Calculated properties

Within MACE-MPA-0 (machine-learned potential), HfSc5N4(100) in C2/m, monoclinic (6.7 Å thick layer) is found to have a surface formation energy of 1.07 J/m^2.
Within SevenNet-l3i5 (machine-learned potential), L21 AlNi2Ta(110) (10.5 Å thick layer) is found to have a surface formation energy of 1.74 J/m^2.
MnMgF4(001) in C2/c, monoclinic (3.6 Å thick layer) was studied in hybrid DFT (HSE06), where its surface formation energy equals 0.47 J/m^2.
CoZr2S4(010) in Cm, monoclinic (8.9 Å thick layer) was studied in DFT (r2SCAN) (remark: doubtful), where its surface formation energy equals 0.86 J/m^2.
Hf2MgO5(001) in Cmcm, orthorhombic (15.5 Å thick layer) was studied in DFT (r2SCAN), where its surface formation energy equals 1.93 J/m^2.
Within DFT (LDA), B1 plutonium telluride(110) (10.9 Å thick layer) (remark: doubtful: it includes the strain energy of another functional's geometry) is found to have a surface formation energy of 1.07 J/m^2.
AlAu5(10-10) in P-62m, hexagonal (4.3 Å thick layer) was studied in hybrid DFT (HSE06) (remark: doubtful: it includes the strain energy of another functional's geometry), where its surface formation energy equals 0.96 J/m^2.
Within DFT (PBEsol), the (110) surface of YInBi2 in P4/mmm (5.9 Å film) is found to have a surface formation energy of 0.50 J/m^2.
CuAg4(100) in Cmcm, orthorhombic (5.9 Å thick layer) was studied in DFT (PBEsol), where its surface formation energy equals 1.20 J/m^2.
Within DFT (PBEsol), Sn4AuSb(001) in C2/c, monoclinic (11.8 Å thick layer) is found to have a surface formation energy of 0.40 J/m^2.
The (001) surface of BiO2 in C2/c (14.6 Å film) was studied in vdW-DF2 (remark: doubtful: it includes the strain energy of another functional's geometry), where its surface formation energy equals 1.01 J/m^2.
Within hybrid DFT (HSE06), Nb2Si(101) in I4/mcm, tetragonal (9.8 Å thick layer) (remark: doubtful: it includes the strain energy of another functional's geometry) is found to have a surface formation energy of 2.60 J/m^2.